{"formula": "orthorhombic Sr₂FeAlO₅", "sg": "Cmc2₁", "xc": "HSE06", "calculated direct band gap [eV]": 3.65}
{"formula": "EuCO3", "sg": "Pnma", "xc": "HSE06", "calculated direct band gap [eV]": 2.58}
{"formula": "monoclinic Ag₂Hf(BO₃)₂", "sg": "C2/m", "xc": "r²SCAN", "calculated direct band gap [eV]": 2.02, "calculated SOC-corrected band gap [eV]": 1.77}
{"formula": "La2CuScSe5", "sg": "Cmc21", "xc": "HSE06", "calculated direct band gap [eV]": 1.02, "calculated SOC-corrected band gap [eV]": 0.86}
{"formula": "monoclinic Ca₂CoNbO₆", "sg": "P2₁/m", "xc": "HSE06", "calculated direct band gap [eV]": 3.10}
{"formula": "monoclinic nickel(II) niobate", "sg": "C2/m", "xc": "r2SCAN+U", "calculated direct band gap [eV]": 2.43, "experiment": "NiNb2O6 (columbite-type orthorhombic, Pbcn): band gap 2.2 eV"}
{"formula": "monoclinic Cs₃Ca₂PuO₆", "sg": "C2/m", "xc": "HSE06", "calculated direct band gap [eV]": 2.97}
{"formula": "triclinic Ca₅FeSi₆O₁₈", "sg": "P1̄", "xc": "HSE06", "calculated direct band gap [eV]": 4.06}
{"formula": "orthorhombic BaCaO₂", "sg": "Pnma", "xc": "HSE06", "calculated direct band gap [eV]": 4.27, "calculated SOC-corrected band gap [eV]": 4.27}
{"formula": "K2CaYbSb2", "sg": "P-4m2", "xc": "HSE06", "calculated direct band gap [eV]": 1.90, "calculated SOC-corrected band gap [eV]": 1.29, "calculated Eg^dir (with SOC) [eV]": 1.29}
{"formula": "cubic rubidium hexafluoronickelate(IV)", "sg": "Fm3̄m", "xc": "GW (G₀W₀@r2SCAN)", "calculated direct band gap [eV]": 6.04, "quasiparticle renormalization factor Z at the VBM": 0.73, "QP weight at the CBM": 0.75, "calculated SOC-corrected band gap [eV]": 6.00, "calculated Eg^dir (with SOC) [eV]": 6.00}
{"formula": "monoclinic Na₄PdGeO₆", "sg": "C2", "xc": "HSE06", "calculated direct band gap [eV]": 3.38, "calculated SOC-corrected band gap [eV]": 3.28}
{"formula": "monoclinic SrInPaO₅", "sg": "C2/c", "xc": "HSE06", "calculated direct band gap [eV]": 4.51, "calculated SOC-corrected band gap [eV]": 4.14, "calculated Eg^dir (with SOC) [eV]": 4.25}
{"formula": "monoclinic Tl₂NpSnS₄", "sg": "P2/m", "xc": "HSE06", "calculated direct band gap [eV]": 1.06}
{"formula": "monoclinic MgGeF₆·6H₂O", "sg": "P2₁/c", "xc": "HSE06", "calculated direct band gap [eV]": 7.22, "calculated SOC-corrected band gap [eV]": 7.22}
{"formula": "trigonal Zn₄B₂S₆O₂₅", "sg": "P3̄", "xc": "HSE06", "calculated direct band gap [eV]": 6.98, "calculated SOC-corrected band gap [eV]": 6.97}